DFT results

aqueous conversion of [In(C2H2O2S)(H2O)4]⁺ (octahedral, singlet, ligand bound by 1 carboxyl O and 1 thiol S) to [In(C2H2O2S)(H2O)5]⁺ (capped trigonal prismatic, singlet, ligand bound by 1 carboxyl O and 1 thiol S), balanced by liquid water; ligand, in any protonation state: thioglycolate by ωB97M-V/SMD//B3LYP-D4 with 12 explicit outer waters and a learned potential's vibrations (remark: not checked against measurements; unsure by about 10 kJ/mol) => Gibbs energy change under standard-state conditions at 25 °C 21.0 kJ/mol
the gas-phase dissociative electron attachment e⁻ + BMe2(NHMe) → BMe2 + NHMe⁻ by CCSD(T)//ωB97X-D3(BJ) (remark: not checked against measurements) => thermodynamic threshold (T = 0 K) 5.17 eV